We ran TASK on As_Ga near the Al₂O₃/cation-terminated In₀.₅Ga₀.₅As(001) interface (depth 3.1 Å in In₀.₅Ga₀.₅As from interface 1, upper cation-terminated In₀.₅Ga₀.₅As(001)/Al₂O₃ interface) (remark: one site in one model; the defect moves or rebonds away from this site; the same calculation in HSE06 missed its lab check) and found that its defect transition level (+1/0) above EV of In₀.₅Ga₀.₅As is 0.42 eV.